First-principles data

N on Si's site with added H near the interface of pseudomorphic Si0.75Ge0.25 on Si(001), 0.3 Å into the Si0.75Ge0.25 from interface 1 by r2SCAN meta-GGA (remark: one site in one model; shallow levels aren't counted; the passivant doesn't stay bonded at the defect) => stable charge across the gap of Si0.75Ge0.25 0.00 e
SiO2/Si0.75Ge0.25(001) strained to Si, Si dangling bond (backed by two Si and one Ge, a centre of the Pb family) with added F near the interface, in the Si0.75Ge0.25, 0.9 Å away from interface 1 by r2SCAN meta-GGA (remark: one site in one model; shallow levels aren't counted; a lower structure may be missing) => stable charge across the gap of Si0.75Ge0.25 0.00 e